Simulation summary

- substitutional Cl at the O site in a-InGaZnO with In:Ga:Zn = 1:3:2, at an O site originally bonded to Ga at 1.89 Å, Zn at 1.99 Å, Zn at 1.99 Å, Zn at 2.00 Å: HISS (remark: a learned potential made the glass; not checked against measurements; one site in one model; the ion has left its site, so it's more like an interstitial near a neutral vacancy; includes a lasting rearrangement of the glass) (+/-) CTL below the CBM -0.43 eV
- chlorine-on-oxygen substitutional defect in InGaZnO4 (amorphous, 270 K/ps cooling), at an O site originally bonded to Ga at 1.87 Å, Zn at 2.03 Å, Zn at 2.05 Å, In at 2.26 Å: DD-PBE0 (remark: a learned potential made the glass; not checked against measurements; one site in one model; includes a lasting rearrangement of the glass) (+/-) CTL below the CBM 0.11 eV
- Cl on O's site in amorphous In-Ga oxide (In:Ga = 1:1), at an O site originally bonded to Ga at 1.83 Å, In at 2.09 Å, In at 2.10 Å: DD-PBE0 (remark: a learned potential made the glass; not checked against measurements; one site in one model; the ion has left its site, so it's more like an interstitial near a neutral vacancy) (+/-) CTL below the CBM -0.02 eV
- F on O's site in amorphous In-Ga-Zn oxide (In:Ga:Zn = 3:1:2), at an O site originally bonded to Ga at 1.95 Å, In at 2.08 Å, In at 2.19 Å, In at 2.27 Å: r2SCAN (remark: a learned potential made the glass; not checked against measurements; one site in one model; in a larger cell the conduction band may take its electrons) (+/-) CTL below the CBM -0.44 eV
- peroxide defect formed by hole self-trapping (charge state +2) in amorphous In-Ga-Zn-O (In:Ga:Zn = 2:1:2), on atoms within a few Å of an O site at the top of the valence band, originally bonded to Zn at 1.91 Å, Zn at 1.95 Å, In at 2.04 Å, Zn at 2.22 Å: HSE06 (remark: a learned potential made the glass; not checked against measurements, and a related check on crystals missed; one site in one model) (2+/0) CTL below the CBM 1.75 eV, (2+/0) CTL above the VBM 0.64 eV
- an interstitial O2 molecule in amorphous In2O3, at a site beside a void where it rests at charge 0 as a triplet O2 molecule, with O bonded to no metal, and O bonded to no metal: HSE06 (relaxed in HSE06) (remark: a learned potential made the glass; not checked against measurements, and a related check on crystals missed; one site in one model; includes a lasting rearrangement of the glass) (0/2-) CTL below the CBM -0.15 eV, (-/2-) CTL below the CBM 0.10 eV
- interstitial O in amorphous In-Ga-Zn oxide (In:Ga:Zn = 2:3:1), at a site where it rests at charge 0 as a peroxide ion, with O bonded to Ga at 1.93 Å, In at 2.18 Å, In at 2.41 Å, and O bonded to Ga at 2.04 Å, Ga at 2.25 Å: HSE06 (relaxed in HSE06) (remark: a learned potential made the glass; not checked against measurements, and a related check on crystals missed; the RPA puts such levels lower in energy; one site in one model) (0/2-) CTL below the CBM 1.24 eV
- oxygen vacancy (V_O) in amorphous indium gallium zinc oxide with In:Ga:Zn = 1:2:1, 171-atom sample no. 6: r2SCAN (remark: a learned potential made the glass; not checked against measurements; the RPA puts such levels lower in energy) energy of the conduction band minimum relative to the (+2/0) transition level, between each charge state's most favourable site -0.33 eV
- interstitial O in amorphous In-Zn oxide (In:Zn = 5:1), at a site where it rests at charge 0 as a peroxide ion, with O bonded to In at 2.26 Å, In at 2.33 Å, and O bonded to Zn at 2.06 Å, In at 2.29 Å, In at 2.36 Å: r2SCAN (remark: a learned potential made the glass; not checked against measurements, and a related check on crystals missed; a single hole may be bound too weakly; one site in one model) (0/-) CTL below the CBM 0.13 eV, (-/2-) CTL below the CBM 0.36 eV, (0/-) CTL above the VBM 0.57 eV, (-/2-) CTL above the VBM 0.34 eV
- oxygen vacancy point defect in non-crystalline Ga2O3, 180-atom sample no. 7: DD-PBE0 (remark: a learned potential made the glass; not checked against measurements; corrected for the glass's own relaxation) energy of the conduction band minimum relative to the (+2/0) transition level, between each charge state's most favourable site 0.73 eV
- substitutional F at the O site in a-InGaZnO with In:Ga:Zn = 2:1:1, at an O site originally bonded to In at 2.02 Å, In at 2.06 Å, In at 2.12 Å: HSE06 (remark: a learned potential made the glass; not checked against measurements; one site in one model; the ion has left its site, so it's more like an interstitial near a neutral vacancy) (+/-) CTL below the CBM -0.65 eV
- an interstitial O2 molecule in amorphous In-Ga-Zn oxide (In:Ga:Zn = 2:1:3), at a site beside a void where it rests at charge 0 as a triplet O2 molecule, with O bonded to no metal, and O bonded to no metal: DD-PBE0 (remark: a learned potential made the glass; not checked against measurements, and a related check on crystals missed; one site in one model) (0/2-) CTL below the CBM 0.72 eV, (0/-) CTL below the CBM 0.52 eV, (-/2-) CTL below the CBM 0.92 eV
- free-standing hexagonal BN monolayer with one N atom replaced by Ge: r²SCAN+rVV10 (remark: the conduction band edge is a weakly bound state; such values missed their lab check) (+/0) CTL below the CBM 4.98 eV, (0/-) CTL below the CBM 2.48 eV
- substitutional Cl on the O site in amorphous In-Ga-O (In:Ga = 1:5), at an O site originally bonded to Ga at 1.91 Å, Ga at 2.06 Å, Ga at 2.07 Å, In at 2.33 Å: DD-PBE0 (remark: a learned potential made the glass; not checked against measurements; one site in one model; includes a lasting rearrangement of the glass) (+/-) CTL below the CBM -0.28 eV
- H at an interstitial site in amorphous In-Ga-Zn oxide (In:Ga:Zn = 2:2:1 at. ratio), 168-atom sample no. 6: DD-PBE0 (remark: a learned potential made the glass; not checked against measurements) depth of the (+1/-1) level below the conduction band edge with each charge state at its most stable site and only the hydride counted at -1 -0.35 eV, energy of the conduction band minimum relative to the (+1/-1) transition level, between each charge state's most favourable site -0.12 eV
- substitutional F at the O site in a-InGaZnO with In:Ga:Zn = 1:1:2, at an O site originally bonded to Ga at 1.80 Å, Ga at 1.88 Å, Zn at 1.96 Å: DD-PBE0 (remark: a learned potential made the glass; not checked against measurements; one site in one model) (+/-) CTL below the CBM -0.05 eV